Crystal; System; Method; Remark; Result
HF2⁻-mediated In–N bond scission in the InN model cluster InF2(H2O)-NHIn(OH)2(H2O) in water; extra explicit waters: 3, etchant: 1 M, path: new group binds to the metal first; ωB97M-V/SMD//B3LYP-D4; "this method missed its lab check; the metal has fewer neighbors than in many solids, so may react far more easily than its film; the metal may hold too few waters; ωB97M-V's barriers on metals are below measured ones; forms with a further bridge, which can be much lower, were left out"; "Gibbs energy barrier at 25 °C (largest rise from the reactants or any minimum reached first, even off the path) 74.5 kJ/mol; log10 of the Eyring rate per bond in s⁻¹ (25 °C, 1 mol/L of etchant) -0.3"
cleavage of the In–O bond by the oxygen atom of NH2OH in an In(OH)2(H2O)-OIn(OH)2(H2O) cluster representing In2O3 in water; extra explicit waters: 3, etchant: 1 M, path: new group binds to the metal first; ωB97M-V/SMD//B3LYP-D4; "this method missed its lab check; the metal has fewer neighbors than in many solids, so may react far more easily than its film; the metal may hold too few waters; ωB97M-V's barriers on metals are below measured ones; forms with a further bridge, which can be much lower, were left out"; "Gibbs energy barrier at 25 °C (largest rise from the reactants or any minimum reached first) 43.2 kJ/mol; log10 of the Eyring rate per bond in s⁻¹ (25 °C, 1 mol/L of etchant) 5.2"
aqueous oxidation of the Si-H bond of Si-H at a corner of a ten-atom cage cut from silicon and capped with H, as on a (111) face (a cluster model of silicon) by H2O2 with HCl; 3 additional explicit water molecules, 1 M preassociated etchant, single-step oxidation; ωB97M-V/C-PCM//B3LYP-D4; "this method missed its lab check; B3LYP-D4 and ωB97M-V disagree, so the saddle may be misplaced; probably too high, as this functional overestimates saddles with a long O-O bond"; "Gibbs energy barrier at 25 °C (largest rise from the reactants or any minimum reached first) 139.1 kJ/mol; log10 of the Eyring rate per bond in s⁻¹ (25 °C, 1 mol/L of preassociated etchant) -11.6"
Sn-O bond cleavage of the Sn(CH3)2(OH)-OSn(OH)2CH3 cluster for a tin-oxo resist, by HF2⁻ anion in aqueous solution; extra explicit waters: 3, etchant: 1 M, path: new group binds to the metal first; LC-ωPBE-D3(BJ)/SMD//B3LYP-D4; "this method missed its lab check; the metal has fewer neighbors than in many solids, so may react far more easily than its film; the metal may hold too few waters; ωB97M-V's barriers on metals are below measured ones; forms with a further bridge, which can be much lower, were left out"; "Gibbs energy barrier at 25 °C (largest rise from the reactants or any minimum reached first) 41.4 kJ/mol; log10 of the Eyring rate per bond in s⁻¹ (25 °C, 1 mol/L of etchant) 5.5"
the aqueous cleavage of the Ti-O bond of Ti(OH)F2-OTi(OH)3 (a cluster model of TiO2) by H2O2 (keeping its O-O bond); 3 further explicit waters, etchant at 1 mol/L, a path on which the metal first binds the new group; ωB97M-V/C-PCM//B3LYP-D4; "this method missed its lab check; the metal has fewer neighbors than in many solids, so may react far more easily than its film; the metal may hold too few waters; ωB97M-V's barriers on metals are below measured ones; forms with a further bridge, which can be much lower, were left out"; "Gibbs energy barrier at 25 °C (largest rise from the reactants or any minimum reached first) 41.9 kJ/mol; log10 of the Eyring rate per bond in s⁻¹ (25 °C, 1 mol/L of etchant) 5.5"
Ge(SiH3)F2-SiH3 + HO2⁻ reaction in aqueous solution (Ge–Si bond oxidation, SiGe cluster model); 3 further explicit waters, etchant at 1 mol/L, a second alternative to the lowest path found, multistep oxidation; LC-ωPBE-D3(BJ)/SMD//B3LYP-D4; "this method missed its lab check; rough, as a constrained structure stands in for a saddle; ωB97M-V's barriers for Ge and SiGe are far above those from measured etch rates"; Gibbs energy barrier at 25 °C (largest rise from the reactants or any minimum reached first) 78.9 kJ/mol
H2F3⁻-mediated Si–O bond scission in the SiO2 model cluster Si(OSiH3)(OH)2-OH in water; 3 additional explicit water molecules, 1 M etchant, associative mechanism; ωB97M-V/C-PCM//B3LYP-D4; this method missed its lab check; "Gibbs energy barrier at 25 °C (largest rise from the reactants or any minimum reached first) 47.8 kJ/mol; log10 of the Eyring rate per bond in s⁻¹ (25 °C, 1 mol/L of etchant) 4.4"
HF2⁻-induced splitting of the Si–N bond of the water-solvated silicon nitride cluster Si(OH)3-NH2; 2 additional explicit water molecules, 1 M etchant, associative mechanism; ωB97M-V/C-PCM//B3LYP-D4; "this method missed its lab check; ωB97M-V's Si-N barriers are far below those from measured etch rates"; "Gibbs energy barrier at 25 °C (largest rise from the reactants or any minimum reached first) 46.0 kJ/mol; log10 of the Eyring rate per bond in s⁻¹ (25 °C, 1 mol/L of etchant) 4.7"
HF2⁻/NH4⁺-driven aqueous cleavage of the Si-N bond in the SiO_xN_y model cluster Si(OSiH3)(NH2)2-NHSiH3; associative alternative to the most favorable pathway found, 1 M etchant as a preformed complex, 3 added explicit waters; r2SCAN-D4/SMD//B3LYP-D4; "this method missed its lab check; ωB97M-V's Si-N barriers are far below those from measured etch rates"; Gibbs energy barrier at 25 °C (largest rise from the reactants or any minimum reached first) 71.8 kJ/mol
Si nitride Si-N scission by HF (Si(OH)3-NH2 cluster, aqueous phase); 2 additional explicit water molecules, 1 M etchant, associative mechanism; PBE0-D3(BJ)/SMD//B3LYP-D4; "this method missed its lab check; ωB97M-V's Si-N barriers are far below those from measured etch rates"; "Gibbs energy barrier at 25 °C (largest rise from the reactants or any minimum reached first) 23.8 kJ/mol; log10 of the Eyring rate per bond in s⁻¹ (25 °C, 1 mol/L of etchant) 8.6"
neutral Si–N hydrolysis of SiF3-N(SiH3)2 (Si3N4 cluster model) in water; no additional explicit waters, 1 M etchant, associative alternative to the lowest path found; DLPNO-CCSD(T)/CBS//B3LYP-D4 plus ωB97M-V/SMD solvation; "this method missed its lab check; ωB97M-V's Si-N barriers are far below those from measured etch rates"; Gibbs energy barrier at 25 °C (largest rise from the reactants or any minimum reached first) 125.1 kJ/mol
the aqueous cleavage of the Si-N bond of SiF3-NHSiH3 (a cluster model of silicon nitride) by F⁻; 4 further explicit waters, etchant at 1 mol/L, associative path; r2SCAN-D4/SMD//B3LYP-D4; "this method missed its lab check; ωB97M-V's Si-N barriers are far below those from measured etch rates"; "Gibbs energy barrier at 25 °C (largest rise from the reactants or any minimum reached first) 34.9 kJ/mol; log10 of the Eyring rate per bond in s⁻¹ (25 °C, 1 mol/L of etchant) 6.7"
Ge–H bond of the SiGe model cluster GeH(SiH3)2–H oxidized by aqueous H2O2 in the presence of F⁻; 3 additional explicit water molecules, 1 M preassociated etchant, single-step oxidation; LC-ωPBE-D3(BJ)/SMD//B3LYP-D4; "this method missed its lab check; B3LYP-D4 and ωB97M-V disagree, so the saddle may be misplaced; ωB97M-V's barriers for Ge and SiGe are far above those from measured etch rates"; "Gibbs energy barrier at 25 °C (largest rise from the reactants or any minimum reached first) 187.4 kJ/mol; log10 of the Eyring rate per bond in s⁻¹ (25 °C, 1 mol/L of preassociated etchant) -20.0"
the aqueous cleavage of the Si-H bond of SiH(GeH3)2-H (a cluster model of SiGe) by OH⁻ with N(CH3)4⁺; 3 further explicit waters, etchant at 1 mol/L, its parts already together, an alternative to the lowest path found, associative path; r2SCAN-D4/SMD//B3LYP-D4; this method missed its lab check; Gibbs energy barrier at 25 °C (largest rise from the reactants or any minimum reached first) 67.5 kJ/mol
the aqueous cleavage of the W-O bond of WO2(OH)-OWO2OH (a cluster model of WO3) by acid hydrolysis with H3O⁺; 1 further explicit water, etchant at 1 mol/L, hydrolysis; PBE0-D3(BJ)/SMD//B3LYP-D4; "this method missed its lab check; rough, as its top isn't a saddle; the metal has fewer neighbors than in many solids, so may react far more easily than its film; the metal may hold too few waters; with so few waters the barrier may be far off; ωB97M-V's barriers on metals are below measured ones; forms with a further bridge, which can be much lower, were left out"; "Gibbs energy barrier at 25 °C (largest rise from the reactants or any minimum reached first) 53.9 kJ/mol; log10 of the Eyring rate per bond in s⁻¹ (25 °C, 1 mol/L of etchant) 3.3"
aqueous-phase reaction of H3PO4, aided by H3O⁺, with the silicon nitride model compound Si(NHSiH3)2(NH2)-NH2 to break the Si–N bond; with 3 extra water molecules treated explicitly, 1 mol L⁻¹ preassembled etchant, via an associative pathway; ωB97M-V/SMD//B3LYP-D4; "this method missed its lab check; ωB97M-V's Si-N barriers are far below those from measured etch rates"; "Gibbs energy barrier at 25 °C (largest rise from the reactants or any minimum reached first) 24.7 kJ/mol; log10 of the Eyring rate per bond in s⁻¹ (25 °C, 1 mol/L of preassociated etchant) 8.5"